With hybrid DFT (HSE06), we obtain for LiLuNiSn [F-43m, cubic] a frequency of the lowest Γ-point optical mode (negative values denote imaginary frequencies) of 147.0 cm-1.
Calculations on HfZrMoCo [P4mm, tetragonal] (lattice parameters set to HfZrMoRh values) with DFT (PBEsol) yield a frequency of the lowest Γ-point optical mode (negative values denote imaginary frequencies) of 84.64 cm-1.
Calculations on Cu3CeBi2 [P-3m1, trigonal] with DFT (PBEsol) yield a frequency of the lowest Γ-point optical mode (negative values denote imaginary frequencies) of 39.79 cm-1.
Calculations on Y3Ru2In [P4/mmm, tetragonal] with BEEF-vdW yield a frequency of the lowest Γ-point optical mode (negative values denote imaginary frequencies) of 65.59 cm-1.
Calculations on ordered Cd0.2Zn0.8Se0.2Te0.8 [R3m, rhombohedral] ((10-10)-plane biaxial strain: +2.4%, cell clamped out of plane) with Stillinger-Weber (force field) yield a frequency of the lowest Γ-point optical mode (negative values denote imaginary frequencies) of 35.69 cm-1.
With DFT (PBEsol), we obtain for ReFeCo [P3m1, trigonal] a frequency of the lowest Γ-point optical mode (negative values denote imaginary frequencies) of 93.23 cm-1.
Calculations on AuZnGe [F-43m] with AM05 yield a frequency of the lowest Γ-point optical mode (negative values denote imaginary frequencies) of 137.9 cm-1.
With DFT (r2SCAN), we obtain for CrB2 [P6_3/mmc, hexagonal] a frequency of the lowest Γ-point optical mode (negative values denote imaginary frequencies) of 157.7 cm-1.